Computed values

When ZnTlGe (P6$_{3}$mc) (at the lattice parameters of LiTlGe) is calculated with PBEsol, the density of states N(E) averaged over approximately E$_{F}$ ± 0.2 eV is 0.415 states/eV per atom.
We ran r²SCAN on PtNi$_{2}$Al$_{3}$ (Fmm2) (-2.4% strain applied along the [100] axis) and found that its density of states N(E) averaged over approximately E$_{F}$ ± 0.2 eV is 0.389 states/eV per atom, its E$_{strained}$ − E$_{unstrained}$ is 5.960 meV atom⁻¹ and its stress along the uniaxial loading direction (positive for tension) is -5.895 GPa.